Simulation summary

compound & system & method & remark & net p spin on the atom (in its PAW sphere) [electrons] \\
\hline
ferroelectric orthorhombic hafnium oxide & Ta$_{\mathrm{Hf}}$ defect, charge 0, spin 1/2, about C1 symmetry, nucleus: O with 3 Hf at 2.03 to 2.14 Å, 3.47 Å from the atom with the most spin & HSE06 hybrid DFT & the electron may be partly the host's own & 0.003 \\